Calculated properties

With r²SCAN, we obtain for Sr2YAg5S6 in C2/m a magnetization M of 0.00 Bohr magnetons per atom.
Calculations on Rb$_{2}$NiO$_{2}$ in I4/mmm, tetragonal with r2SCAN+rVV10 yield a magnetization M of 0.00 Bohr magnetons per atom.
With r²SCAN, we obtain for Mn$_{2}$Ni$_{5}$Si in P4/mmm, tetragonal a magnetization M of 0.04 Bohr magnetons per atom.
Calculations on Cd4BeSe5 in I-4 with LDA yield a magnetization M of 0.00 Bohr magnetons per atom.
With r²SCAN, we obtain for Y$_{3}$Pd(PO$_{4}$)$_{4}$ in P1, triclinic (remark: the magnetic order is undecided) a magnetization M of 0.04 Bohr magnetons per atom.
With r²SCAN, we obtain for Th$_{3}$Pd$_{12}$Hg in Im$\bar{3}$m, cubic a magnetization M of 0.00 Bohr magnetons per atom.
Calculations on Sr$_{24}$Hf$_{6}$O$_{35}$Te in P1, triclinic with r²SCAN yield a magnetization M of 0.00 Bohr magnetons per atom.
Calculations on ordered Zn$_{2}$Ge$_{0.125}$Si$_{0.875}$O$_{4}$ in Cm, monoclinic with r2SCANh yield a magnetization M of 0.00 Bohr magnetons per atom.
With r2SCAN+rVV10, we obtain for Cs$_{3}$GeTe$_{3}$ in C2/c, monoclinic a magnetization M of 0.00 Bohr magnetons per atom.
With r²SCAN, we obtain for Ca$_{3}$Co$_{4}$Ga$_{4}$ in I$\bar{4}$3m, cubic a magnetization M of 0.00 Bohr magnetons per atom.
With r²SCAN, we obtain for Sm$_{2}$MgPdO$_{6}$ in P2$_{1}$/c, monoclinic (remark: 4f moments left out) a magnetization M of 0.00 Bohr magnetons per atom.
With r²SCAN, we obtain for Hf$_{4}$SnN$_{3}$ in P6$_{3}$/mmc, hexagonal a magnetization M of 0.00 Bohr magnetons per atom.
With r²SCAN, we obtain for ScCu4Al in Cmmm a magnetization M of 0.00 Bohr magnetons per atom.
Calculations on Ni$_{2}$GaO$_{2}$(BO$_{3}$) ludwigite with r2SCAN+U yield a magnetization M of 0.00 Bohr magnetons per atom.
Calculations on La$_{2}$Cu$_{3}$ in Cmcm, orthorhombic with r²SCAN (remark: the magnetic order is undecided) yield a magnetization M of 0.05 Bohr magnetons per atom.
With r2SCAN+rVV10, we obtain for Ag$_{2}$HgSiSeS$_{3}$ in Pmn2$_{1}$, orthorhombic a magnetization M of 0.00 Bohr magnetons per atom.
Calculations on quadruple perovskite CaPd$_{3}$V$_{4}$O$_{12}$ with r²SCAN yield a magnetization M of 0.20 Bohr magnetons per atom.
With r²SCAN, we obtain for ordered Hf$_{0.75}$Zr$_{0.25}$ in P$\bar{6}$m2, hexagonal a magnetization M of 0.00 Bohr magnetons per atom.
With r2SCAN+rVV10, we obtain for ZrPdCu in I4mm a magnetization M of 0.00 Bohr magnetons per atom.
Calculations on Ce3Mn4Ge4 in Immm with r²SCAN (remark: the magnetic order is undecided) yield a magnetization M of 0.00 Bohr magnetons per atom.
Calculations on Co$_{3}$Ga$_{4}$ in R$\bar{3}$m, rhombohedral with r²SCAN yield a magnetization M of 0.00 Bohr magnetons per atom.
Calculations on AgHg$_{2}$GaSe$_{4}$ in I$\bar{4}$2m, tetragonal with r2SCAN+rVV10 yield a magnetization M of 0.00 Bohr magnetons per atom.
With r2SCAN+U, we obtain for Zn$_{15}$CoV$_{16}$O$_{48}$ in P1, triclinic (remark: the magnetic order is undecided) a magnetization M of 0.24 Bohr magnetons per atom.
Calculations on Nb$_{3}$SeS$_{3}$ in P6$_{3}$/m, hexagonal with r2SCAN+rVV10 yield a magnetization M of 0.00 Bohr magnetons per atom.